Calculated properties

transition-state theory on r2SCAN+rVV10 run on TiN (100), bare, reaction LaCp3 → C15H14La* + H* (by C-H scission, on the surface's metal atoms; LaCp3 = tris(cyclopentadienyl)lanthanum) at a full inhibitor layer of aniline (bound by aniline → C6H6N* + ½ H2; 4.5 per nm²), 10 Pa gas pressure, 1.78 nm² cell (remark: not checked against measurements; its electronic state is in doubt; other bonds change too; with estimated vibrations) finished: Arrhenius activation energy Ea with the adsorbed state as initial state, T = 250 °C = 2.75 eV, log₁₀ of the Arrhenius prefactor for the surface reaction starting from the adsorbed state, in s⁻¹, at 250 °C = 12.7, log10 k_fwd (k_fwd in s⁻¹, adsorbed reactant) at 250 °C = -13.9
rev-vdW-DF2//r2SCAN+rVV10 run on clean Cu(111) surface, reaction [C3H3N2]* + Ru(tmm)(CO)3 → [C3H3N2]Ru(tmm)(CO)2* + CO (Ru(tmm)(CO)3 = tricarbonyl(trimethylenemethane)ruthenium) at a full inhibitor layer of imidazole (bound by imidazole → C3H3N2* + ½ H2; 6.1 per nm²), less one molecule per cell,, simulation cell cross-section 1.48 nm² (remark: not checked against measurements) finished: reaction energy from the separated reactants to the adsorbed products = 0.86 eV